Simulation summary

Formula & Symmetry & Theory & Result \\
\hline
C$_{11}$H$_9$ClN$_4$O$_4$ & P$\bar{1}$ & r²SCAN+rVV10 & number of 2p electrons per nitrogen atom in filled states 3.2; nitrogen 2p band centre (filled states only, valence band top at zero) -5.44 eV; number of 3p electrons per chlorine atom in filled states 5.0; chlorine 3p band centre (filled states only, valence band top at zero) -2.85 eV \\
ScGaO$_3$ & R$\bar{3}$ & r²SCAN shifted to the HSE06 gap & long-wavelength index of refraction 1.96; high-frequency dielectric constant ε$_∞$ 3.86; refractive index at 589 nm 2.00; static electronic birefringence 0.054; birefringence at 589 nm 0.057; Abbe number 45 \\
BaCa$_4$Mg & P4/mmm & r2SCAN & net spin moment 0.00 μ_B/atom \\
Ti$_5$NiSn$_2$ & Pm & r2SCAN & abs(m$_{spin}$) on Ni (SOC) 0.28 μB \\
LaNi$_3$Ga$_2$ & P6/mmm & r2SCAN & bulk modulus B$_0$ 125 GPa \\
Ba$_2$TeBr$_2$ & P$\bar{3}$m1 & r²SCAN+rVV10 & electric field gradient V$_{zz}$ at Ba 2.68 ×10²¹ V/m²; η$_Q$(Ba) 0.00; Ba quadrupolar coupling magnitude 15.3 MHz; highest NQR transition frequency for Ba 7.65 MHz; electric field gradient V$_{zz}$ at Te -3.60 ×10²¹ V/m²; η$_Q$(Te) 0.00 \\
Nb$_4$C$_2$AsS & P$\bar{6}$m2 & r2SCAN & Re ε$_r$ at 633 nm wavelength -5.1; imaginary part of the dielectric constant at a wavelength of 633 nm 19 \\
ScAlO$_3$ & R$\bar{3}$ & r²SCAN + spin-orbit coupling & r2SCAN gap with SOC 5.04 eV \\